Calculated properties

r²SCAN+rVV10 run on W(110) (clean surface), surface W atom (bonded to H and 10 W; level with the adsorbate-free surface's top heavy atom; one of 2 alike) beside the adsorbed product of the step B2H6 → H* + B2H5* (B2H6 dissociates at its B-H bond), surface coverage 0.88 nm⁻² (remark: the product may have lower forms) finished: bond length W-H = 1.92 Å, shortest bond length W-W = 2.68 Å, longest bond length W-W = 3.16 Å